{"formula": "amorphous HfO2 surface bearing 6.7 OH groups per nm²", "case": "reaction [C6H6N]* + Hf(OiPr)4 → OiPr* + [C6H6N]Hf(OiPr)3 (Hf(OiPr)4 = tetraisopropoxohafnium) at a full inhibitor layer of aniline (bound by aniline + OH* → C6H6N* + H2O; 4.2 per nm²), less one molecule per cell,, supercell area 1.19 nm², p_gas = 10 Pa", "xc": "transition-state theory on rev-vdW-DF2//r2SCAN+rVV10", "remark": "not checked against measurements; crowded by its periodic images; from a constrained structure, not a true saddle; in the adsorbed product the ligand only bridges to the surface; one patch of a glass that a learned potential made; the separated products may be too high; with estimated vibrations", "log10 of net reaction events per site per second at 150 °C, disregarding competing reactions": -5.5, "log10 of net reaction events per site per second at 250 °C, disregarding competing reactions": -5.8, "log10 of net reaction events per site per second at 350 °C, disregarding competing reactions": -6.0}